Simulation summary

[r2SCAN meta-GGA] a-InGaZnO4 obtained at a quenching rate of 3 K ps⁻¹, Ga atom (bonded to 4 O; 3.17 Å from the defect) at an O vacancy holding two H (charge 0; as two H on metals; the missing O was bonded to 1 In, 1 Ga and 2 Zn; nearest metals Ga at 1.9 Å, Zn at 2.2 Å, In at 2.4 Å, Zn at 2.5 Å and Ga at 3.5 Å) (remark: not checked against measurements; a learned potential made the glass; with the core hole its sign may differ): initial-state Ga 1s binding-energy shift (relative to its element's mean in the defect-free film) = -0.31 eV, initial-state Ga 1s binding-energy shift (relative to the same atom without the defect) = -0.03 eV